| Crystal | Case | Method | Remark | Result |
|---|---|---|---|---|
| glassy InGaZnO4 | O atom (bonded to 2 In and 1 Ga; to 2 In and 2 Ga without the defect; 3.50 Å from the defect) at interstitial H (charge +1; as a hydroxyl; nearest metals Zn at 2.3 Å, Zn at 2.4 Å, Zn at 2.5 Å, In at 2.5 Å and In at 2.7 Å) | r2SCAN | not checked against measurements; a learned potential made the glass; without the cell's charged background, about 0.2 eV higher per unit of positive charge; with the core hole its sign may differ | initial-state O 1s core-level binding energy shift relative to the O average in the defect-free film 0.19 eV; initial-state contribution to the O 1s binding energy shift, referenced to the same atom with no defect present 0.04 eV |
| α-quartz SiO2(0001) with 9.7 geminal silanols per nm² | etch step (*O)2Si(OH)2 + HF(g) → (*O)2SiF(OH) + H2O(g) (HF replacing OH), 1.44 nm² cell | r²SCAN+rVV10 | not checked against measurements | adsorption energy of the reactant in the initial state, negative when bound -0.58 eV; energy of the separated products relative to the separated reactants -0.02 eV; reaction energy from the separated reactants to the separated products, at the best site found -0.12 eV; ΔE_rxn (separated reactants → adsorbed products, before desorption) -0.58 eV; energy of the desorbed gaseous product relative to its adsorbed state 0.56 eV |